We ran PBE on KLaHfZrO$_{6}$ in I-4 (remark: doubtful) and found that its electron effective mass is 4.20 m_e. We ran GW (G0W0@LDA) on NaCl-type LiH and found that its computed minimum direct energy gap is 4.626 eV. When Co2Ag3Cu11 in P3m1 is calculated with PBEsol, the net spin moment is 0.19 μB/atom. We ran PET-OMAD-S (machine-learned potential) on Ba2SnTiO6 in Fm-3m (-1% biaxial strain in the (001) plane) and found that its V/N is 13.1 Å^3/atom. When Hf$_{2}$ZrTaO$_{8}$ in Pmm2 (-0.5% equibiaxial strain in (001)) is calculated with PBE, the distance from tantalum to the furthest atom in its first coordination sphere is 2.044 angstrom and the relative change in the (001) interplanar spacing is 0.240 %. When IrCoNiAl$_{3}$ in P3m1 is calculated with PBE, the density of states within about 0.2 eV of the Fermi energy is 0.551 states/eV per atom, the spin polarization P close to the Fermi level is -3.50 % and the maximum local spin moment is 0.592 μ_B. We ran MACE-MPA-0 (machine-learned potential) on Ti8Si5Ge3 in Pm (+3% uniaxial strain along [010], other dimensions held) and found that its E$_{strained}$ − E$_{unstrained}$ is 7.639 meV atom⁻¹ and its uniaxial tensile stress (negative in compression) is 5.178 GPa. We ran WC on SnGe in Pmna (+1% equibiaxial strain in (001)) and found that its V/N is 29.4 Å^3/atom. We ran PBEsol on SiGe in R-3m (+0.5% biaxial strain in the (0001) plane) and found that its V/N is 21.6 Å^3/atom. We ran GFN1-xTB (tight binding) on GaAlP2 in P-4m2 (at 3 GPa) and found that its V/N is 21.0 Å^3/atom. We ran PBEsol on TaZr$_{2}$NbO$_{8}$ in P-4m2 (under 5 GPa pressure) and found that its volume change is -2.332 %. When GaN in P63/mmc (started as NiAs type) is calculated with PBE, the ε(0) is 69.7. In experiments on GaN (P63mc), the static permittivity is 8.9 (300 K).